| Formula | System | Functional | Remark | Log10 of the reaction probability per collision (250 °C) |
|---|---|---|---|---|
| clean (100) surface of TiN | reaction [C2H6N]* + Ru(EtCp)(dmpd) → dmpd* + [C2H6N]Ru(EtCp) (Ru(EtCp)(dmpd) = (2,4-dimethylpentadienyl)(ethylcyclopentadienyl)ruthenium) at a full inhibitor layer of bis(dimethylamino)dimethylsilane (bound by SiMe2(NMe2)2 → SiC4H12N* + C2H6N*; 1.1 per nm²), 1.78 nm² supercell, gas pressure 10 Pa | transition-state theory on rev-vdW-DF2//r2SCAN+rVV10 | not checked against measurements; a higher saddle may lie on the way; a structure isn't fully relaxed; an upper limit; from a constrained structure, not a true saddle; the true top may be higher; with estimated vibrations | -38.0 |